DFT results

compound; symmetry; functional; remark; result
Li₃Tb₃ZrS₈ (lithium terbium zirconium sulfide); R3̄m; r2SCAN; 4f levels left out; calculated direct gap E_g^dir 1.92 eV
Cs₂MnCl₅ (cesium manganese chloride); I4mm; r2SCAN+U+rVV10; -; calculated direct gap E_g^dir 1.20 eV
Ba₂SrRe₂N₆ (barium strontium rhenium nitride); C2/m; HSE06; -; "calculated direct gap E_g^dir 3.08 eV; calculated fundamental gap including spin–orbit effects 2.80 eV; calculated minimum direct band gap with spin-orbit coupling 3.04 eV"
AuIrF₆ (gold iridium fluoride); P1̄; HSE06; -; calculated direct gap E_g^dir 1.80 eV